- amorphous InGaZnO_x (In/Ga/Zn molar ratio 2/1/3), O atom (bonded to 2 In and 2 Zn; 2.39 Å from the defect) at interstitial H (charge -1; as a hydroxyl; nearest metals Ga at 2.4 Å, Zn at 2.5 Å, Zn at 2.5 Å, In at 2.5 Å and Zn at 2.6 Å): HSE06 on r2SCAN geometries (remark: such values missed their lab check; a learned potential made the glass; it may ionize in a larger cell; metals trap two of the electrons, and in HSE06 such forms are almost never as stable as charge +1; includes a lasting rearrangement of the glass) ¹⁷O NMR quadrupolar coupling parameter C_Q 3.36 MHz
- monoclinic hafnium(IV) oxide, pair made of interstitial H and Nb substituting for Hf, charge +1, C1 symmetry: r²SCAN bond length r(H–O) in the defect centre 0.980 angstrom, H...O separation between the hydrogen of the defect and the closest acceptor it points towards 1.924 angstrom, total magnetic moment (spin contribution) 1 μB
- SiOCH, modeled as methylated amorphous SiO2 with 2.8 Si-CH3 and 1.4 OH per nm², reaction O-H* + Ge2H6 → O-GeH3* + GeH4, 1.45 nm² cell: rev-vdW-DF2//r2SCAN+rVV10 (remark: not checked against measurements; one patch of a glass that a learned potential made; the slab may have a lower form) reaction energy with the products still adsorbed, referenced to the separated reactants -0.35 eV, net reaction energy with reactants and products at infinite separation -0.05 eV, E_des of the gaseous product 0.30 eV
- YCuSb2 [P4/nmm], r2SCAN structure: GGA-PBEsol ballistic-limit conductance per cross-sectional area, current crossing the (001) plane 0.199 ×10¹⁵ S/m², ballistic-limit conductance per cross-sectional area, current crossing the (100) plane 0.497 ×10¹⁵ S/m², ballistic-limit conductance per cross-sectional area, current crossing the (110) plane 0.440 ×10¹⁵ S/m², ballistic-limit conductance per cross-sectional area, current crossing the (101) plane 0.466 ×10¹⁵ S/m², ballistic-limit conductance per cross-sectional area, current crossing the (111) plane 0.427 ×10¹⁵ S/m²
- the reaction Ir(acac)(CO)* → Ir(acac)* + CO* on Si-terminated IrSi(011) (axes b < a < c), acac: acetylacetonate: RPBE//rev-vdW-DF2 (remark: the barrier may be far too high, as the path may not begin at the reactant's lowest pose) activation energy (E_a) relative to the adsorbed reactant state 1.22 eV
- N on Se's site beside a vacancy of Se in the same plane in free-standing monolayer 2H-MoSe2: r2SCAN+rVV10 (remark: such values missed their lab check) ε(-/2-) − E_v 2.20 eV, E_c − ε(-/2-) -0.63 eV, ε(-1/-2) vs. vacuum -3.38 eV
- clean Ru(0001), RuO4 adsorbed on a full inhibitor layer of hexafluoroacetylacetone (enol) (bound by Hhfac → C5HO2F6* + ½ H2; 2.5 per nm²), less one molecule per cell,, 1.57 nm² cell: transition-state theory on optB88-vdW//r2SCAN+rVV10 (remark: not checked against measurements; with estimated vibrations) molecular desorption activation energy from the local Arrhenius slope at 250 °C 4.05 eV, log10 of the first-order rate constant for molecular desorption in s⁻¹ at 150 °C -30.6, log10 of the first-order rate constant for molecular desorption in s⁻¹ at 250 °C -21.3, log10 of the first-order rate constant for molecular desorption in s⁻¹ at 350 °C -15.1
- HfO2:Sr (Pca2₁, 3.12% cation-site substitution, 1.56% of O sites vacant for charge balance), (111) film at -3% biaxial strain, one quasi-random Hf31SrO63 cell, uniform polarization reversal through the tetragonal structure: r2SCAN+rVV10 (remark: not checked against measurements; the tetragonal structure is no minimum here, so the path may pass by others) ferroelectric switching barrier 63.0 meV per formula unit, reaction energy of polarization switching, E_final − E_initial, without dopant rearrangement 48.4 meV per formula unit, ½ΔP on switching, c-axis component 54.9 μC/cm2, spontaneous polarization along the film normal 33.1 μC/cm2
- amorphous InGaZnO4, Ga atom (bonded to 4 O; 2.71 Å from the defect) at interstitial H (charge -1; as H on metal; nearest metals In at 1.8 Å, In at 2.0 Å, Ga at 2.7 Å, Zn at 2.7 Å and Zn at 3.0 Å): r²SCAN (remark: not checked against measurements; a learned potential made the glass; usually not the lowest form at this charge; includes a lasting rearrangement of the glass; without the cell's charged background, about 0.2 eV higher per unit of positive charge; with the core hole its sign may differ) initial-state gallium 1s core-electron binding energy minus its mean value in the film without defects -0.32 eV, initial-state chemical shift of the Ga 1s XPS binding energy from the same atom's defect-free value -0.01 eV
- h-BN [P63/mmc], interstitial Pd: r2SCAN+rVV10 with HSE06 band edges (remark: a lower state may be missing) q_min (lowest stable charge state) -2 e
- the (0001) surface of α (corundum, R-3c) Al2O3, bare, lowest termination found: r2SCAN+rVV10 (remark: not checked against measurements) surface energy 2.15 J/m²
- wurtzite GaN with Li on 2.08% of the cation sites and Si on 4.17% of the cation sites, stress-free, one quasi-random Ga45Si2LiN48 cell, single domain: GGA-PBEsol (remark: not checked against measurements) piezoelectric modulus e33 0.76 C/m2, piezoelectric modulus e31 -0.43 C/m2, piezoelectric modulus e15 -0.30 C/m2, effective piezoelectric stress coefficient e31,f of a clamped film -0.62 C/m2
- LaNi2Sn2 [P4/nmm], r2SCAN structure: LAK + Boltzmann transport with a constant mean free path (remark: the same calculation in r2SCAN missed its lab check) ordinary Hall coefficient for B ∥ a and ω_cτ ≪ 1 at 295 K (R_H < 0 for electrons) 1.43 ×10⁻¹⁰ m³/C, low-field ordinary Hall coefficient R_H at 295 K for B ∥ c -0.151 ×10⁻¹⁰ m³/C, ordinary Hall effect (OHE) coefficient averaged over orientations at 295 K (weak field, negative for electrons) 0.904 ×10⁻¹⁰ m³/C
- aqueous oxidation of the Si-B bond of Si(OH)3-BH3⁻ (a cluster model of boron-doped silicon) by H2O2, 3 further explicit waters, etchant at 1 mol/L, one-step oxidation: ωB97M-V/C-PCM//B3LYP-D4 (remark: this method missed its lab check) reactant-complex free energy at 25 °C, referenced to the free reactants 9.5 kJ mol⁻¹, ΔG_PC relative to isolated reactants (T = 25 °C) -485.6 kJ mol⁻¹
- amorphous Ta2O5 with 4.7 OH per 100 Å² of surface, reaction O-H* + Ru(EtCp)2 → O-Ru(EtCp)* + EtCpH (Ru(EtCp)2 = bis(ethylcyclopentadienyl)ruthenium) at a full inhibitor layer of acetylacetone (enol) (bound by Hacac + OH* → C5H7O2* + H2O; 3.1 per nm²), less one molecule per cell,, 1.27 nm² cell, gas at 10 Pa: transition-state theory on r2SCAN+rVV10 (remark: not checked against measurements; a lower path may exist; one patch of a glass that a learned potential made; the slab has a lower form; with estimated vibrations) log10 of net reaction events per site per second at 150 °C, disregarding competing reactions -18.1, log10 of net reaction events per site per second at 250 °C, disregarding competing reactions -15.1, log10 of net reaction events per site per second at 350 °C, disregarding competing reactions -13.0
- the transition state in the aqueous cleavage of the Zr-N bond of ZrF3-NHZr(OH)3 (a cluster model of the oxidised surface of a nitride of Zr) by water, 3 further explicit waters, in pure water, hydrolysis; at this point: Zr-N breaks: B3LYP-D4/C-PCM d(Zr–N) for the bond to the leaving group 3.638 angstrom, magnitude of the imaginary vibrational frequency 68 cm⁻¹